[PBEsol, from the optical spectrum] Mo2PbO6 [Fm-3m, #225], wavelength: 633, thickness: 10: ħω_p (Drude) = 5.12 eV
[r2SCAN, from the optical spectrum] Zr2Sb [I4/mmm, #139]: ħω_p (Drude) = 3.65 eV
[r2SCAN, from the optical spectrum] ZnPtPd4Se [P4/mmm, #123]: ħω_p (Drude) = 2.55 eV
[r2SCAN, from the optical spectrum] NbCaO3 [Imma, #74]: ħω_p (Drude) = 4.22 eV
[r2SCAN, from the optical spectrum] NiMgLiGe [F-43m, #216]: ħω_p (Drude) = 6.00 eV
[r2SCAN, from the optical spectrum] Ca2Pt2Cd [Immm]: ħω_p (Drude) = 5.05 eV
[r2SCAN, from the optical spectrum] RhNa2Sb [F-43m, #216]: ħω_p (Drude) = 5.17 eV
[r2SCAN, from the optical spectrum] CaScS2 [R-3m]: ħω_p (Drude) = 4.31 eV
[r2SCAN, from the optical spectrum] Be4CaKAs4 [Cmmm, #65]: ħω_p (Drude) = 3.72 eV
[PBE, from the optical spectrum] Y3Si2 [P4/mbm, #127], wavelength: 633, thickness: 10: ħω_p (Drude) = 2.58 eV
[r2SCAN+rVV10, from the optical spectrum] ZnBN [R-3m, #166]: ħω_p (Drude) = 4.37 eV
[r2SCAN, from the optical spectrum] Pd3Lu2Sr [P4/mmm, #123]: ħω_p (Drude) = 5.45 eV